Computed values

Calculations on the reaction MoCl5 → MoCl4* + Cl* at a full inhibitor layer of butanethiol (bound by BuSH + OH* → C4H9S* + H2O; 3.3 per nm²) on a-HfO<sub>2</sub> with a surface OH coverage of 6.7 per nm² (1.19 nm² surface unit cell) with rev-vdW-DF2//r²SCAN+rVV10 (remark: not checked against measurements; from a constrained structure, not a true saddle; one patch of a glass that a learned potential made) yield an energy of the transition state with respect to the separated reactants of -0.19 eV, a ΔE‡ (from the adsorbed state) of 1.22 eV and a shift of the transition-state energy by the inhibitor, inhibited less uninhibited surface, each at its best site of 1.97 eV.
Calculations on the reaction O-[C6H15Si]* + Ru(EtCp)2 → O-Ru(EtCp)* + [C6H15Si]EtCp (Ru(EtCp)2 = bis(ethylcyclopentadienyl)ruthenium) at a full inhibitor layer of (tert-butyl)(dimethylamino)dimethylsilane (bound by SiMe2(tBu)(NMe2) + H* → SiC6H15* + C2H7N; 0.7 per nm²) on methylated a-SiO<sub>2</sub> (SiOCH model) with 2.8 Si-CH<sub>3</sub> and 1.4 OH per nm² (1.45 nm² surface unit cell) with HSE06-D3(BJ)//r²SCAN+rVV10 (remark: not checked against measurements; a structure isn't fully relaxed; from a constrained structure, not a true saddle; one patch of a glass that a learned potential made; the slab may have a lower form) yield an energy of the transition state with respect to the separated reactants of 2.69 eV and a ΔE‡ (from the adsorbed state) of 3.61 eV.
With rev-vdW-DF2//r²SCAN+rVV10, we obtain for the reaction N-H* + MoO2Cl2 → N-MoO2Cl* + HCl at a full inhibitor layer of acetic acid (bound by AcOH + NH2* → C2H3O2* + NH3; 4.3 per nm²), less one molecule per cell, on a-Si<sub>3</sub>N<sub>4</sub> with 4.3 NH<sub>2</sub>/nm² and 4.3 NH/nm² (1.16 nm² surface unit cell) (remark: not checked against measurements; its edge-sharing tetrahedra may be unusually reactive; one patch of a glass that a learned potential made; the slab has a lower form) an energy of the transition state with respect to the separated reactants of 0.07 eV, a ΔE‡ (from the adsorbed state) of 1.14 eV, a ΔE, separated reactants → adsorbed products of -0.29 eV and a ΔE<sub>r</sub> for non-interacting reactants going to non-interacting products of 0.07 eV.
With rev-vdW-DF2//r²SCAN+rVV10, we obtain for the reaction RuO4 → RuO3* + O* at a full inhibitor layer of methanethiol (bound by MeSH → CH3S* + ½ H2; 6.3 per nm²), less one molecule per cell, on bare Ru(0001) (1.57 nm² cell) (remark: not checked against measurements; from a constrained structure, not a true saddle; the inhibitors move aside, over an unknown barrier) an energy of the transition state with respect to the separated reactants of -3.22 eV and a shift of the transition-state energy by the inhibitor, inhibited less uninhibited surface, each at its best site of 1.32 eV.
Calculations on the reaction Mo(cht)(CO)3 → C10H7MoO3* + H* (by C-H scission; Mo(cht)(CO)3 = tricarbonyl(cycloheptatriene)molybdenum) at a full inhibitor layer of bis(dimethylamino)dimethylsilane (bound by SiMe2(NMe2)2 → SiC4H12N* + C2H6N*; 1.3 per nm²) on bare W(110) (1.48 nm² cell) with optB88-vdW//r²SCAN+rVV10 (remark: not checked against measurements; the inhibitors move aside, over an unknown barrier; the top may be a constrained point on the way into the layer) yield an energy of the transition state with respect to the separated reactants of 0.92 eV and a shift of the transition-state energy by the inhibitor, inhibited less uninhibited surface, each at its best site of 5.63 eV.
With r²SCAN+rVV10, we obtain for the reaction HfCp(NMe2)3 → C11H22HfN3* + H* (by C-H scission; HfCp(NMe2)3 = (cyclopentadienyl)tris(dimethylamido)hafnium) at a full inhibitor layer of methanethiol (bound by MeSH → CH3S* + ½ H2; 6.1 per nm²) on clean (111) surface of copper (1.48 nm² surface unit cell) (remark: not checked against measurements; the inhibitors move aside, over an unknown barrier) an energy of the transition state with respect to the separated reactants of 1.45 eV, a ΔE‡ (from the adsorbed state) of 2.20 eV and a shift of the transition-state energy by the inhibitor, inhibited less uninhibited surface, each at its best site of 2.09 eV.
Calculations on the reaction [C2H5O]* + Mo(CO)6 → [C2H5O]Mo(CO)5* + CO at a full inhibitor layer of ethanol (bound by EtOH + OH* → C2H5O* + H2O; 5.4 per nm²), less one molecule per cell, on amorphous Al2O3 with 7.2 OH per nm² (1.11 nm² cell) with ωB97M-V//r²SCAN+rVV10 (remark: not checked against measurements; one patch of a glass that a learned potential made; the slab has a lower form) yield an energy of the transition state with respect to the separated reactants of 0.87 eV, a ΔE‡ (from the adsorbed state) of 1.68 eV, a ΔE, separated reactants → adsorbed products of 0.31 eV and a ΔE<sub>r</sub> for non-interacting reactants going to non-interacting products of 0.32 eV.